Calculated properties

strontium iridium cobalt silicide (SrIrCoSi2) in I-4m2 by LAK => ΔE_f -0.6 eV/atom
intermetallic V3Cr2W7 in Immm, +3.6% (100) biaxial strain, out-of-plane dimension fixed by HSE06 => D(E) averaged from about 0.4 eV below to about 0.4 eV above E_F 0.447 states/eV per atom, strain-induced change in total energy 70.01 meV per atom, average in-plane normal stress (+ tensile, − compressive) 19.98 GPa
Sn3GeO8 in P-4m2, +2% (110) biaxial strain, out-of-plane dimension fixed by GW (G0W0 from r2SCAN) => calculated band-gap energy 2.6 eV
intermetallic NiRh2Zn3 in P4/mmm by optB88-vdW => D(E) averaged from about 0.2 eV below to about 0.2 eV above E_F 0.493 states/eV per atom
Zr2AsP in R3m by r2SCAN (remark: doubtful) => ab-plane electron-phonon resistivity at 300 K 35.37 uOhm cm, phonon-limited resistivity along the c axis at 300 K 102.3 uOhm cm, EPC constant λ 0.090, average distance an electron travels between collisions at 300 K 16.12 nm
Mn8SeTe7 in P3m1 by HSE06 (remark: not the ground state) => ΔE_f -0.7 eV/atom
Nb6CN5 in P-3m1 by r2SCAN+SOC => D(E) averaged from about 0.4 eV below to about 0.4 eV above E_F 0.434 states/eV per atom
Pb2HfTiO6 in Imm2 by HISS+SOC (remark: without LO-TO splitting) => top zone-centre optical mode 840 cm^-1
GeSi3 in Cmcm, -0.75% (001) biaxial strain by GFN1-xTB (tight binding) => strain-induced change in total energy 1.275 meV per atom, average in-plane normal stress (+ tensile, − compressive) -1.214 GPa
CsIBr2 in R-3m by PBEsol+D4 => static k value 8
yttrium iron gallium carbide (YFe2Ga2C) in P4/mmm, +3% (001) biaxial strain, out-of-plane dimension fixed by LDA => calculated band-gap energy 0.0 eV
YLuSbTe in C2/m by PET-OMAD-S (machine-learned potential) => average volume per atom 28 A^3/atom
sodium barium strontium arsenide (Na2BaSrAs2) in P-4m2 by r2SCAN => m_e* 0.21 m₀
titanium vanadium carbide (Ti7VC4) in R3m by r2SCAN => density 4.606 g cm⁻³, average distance from each atom to its closest neighbor 2.061 Å, length of lattice vector a 6.039 Å, lattice constant c 14.86 Å, ⟨d⟩ from the V site to its 3 NNs 2.000 Å
InAl2PAs2 in I-4m2, with the lattice vectors of GaAl2PAs2 by PBEsol => average distance from each atom to its closest neighbor 2.398 Å, ⟨d⟩ from the In site to its 4 NNs 2.540 Å
Ba2BeN2 in I4/mmm by GW (G0W0 from PBE) => calculated band-gap energy 1.6 eV
YSi2 in C2/m by r2SCAN => avg. 1NN shell distance (Si site) 2.346 Å
iron zirconium silicide (Fe4ZrSi3) in P4/mmm by PBEsol (remark: without LO-TO splitting) => top zone-centre optical mode 441 cm^-1
cesium vanadium nitride (CsVN2) in Fd-3m by r2SCAN => density 4.892 g cm⁻³, average distance from each atom to its closest neighbor 2.213 Å, length of lattice vector a 8.317 Å, average distance between Cs and its 20 nearest neighbours 3.509 Å
V4ZrS5Se5 in P3m1 by r2SCAN => calculated band-gap energy 0.0 eV
AlBP2 in R3m, [0001] axis strained uniaxially by +2% by rSCAN => calculated minimum direct band gap 1.829 eV
intermetallic TiIrRuSn in I-4m2 by SevenNet-0 (machine-learned potential) (remark: doubtful: it relaxed to a cell whose proportions differ from the given one's by over 8%) => lowest zone-center optical phonon frequency (negative if imaginary) 26.00 cm^-1
BaSr2Al2MoO9 in P-3m1 by HSE06 => calculated band-gap energy 2.7 eV
SnTiSiGeO7 in P1 by TASK => calculated band-gap energy 2.2 eV